Calculated properties

hybrid DFT (HSE06) predicts that As4Ga2SiZn (I-42m) has a magnetic moment of 0.00 μB per atom.
r²SCANh predicts that CaHg8Mg7O16 (C2/m) has a calculated band-gap energy of 3.18 eV.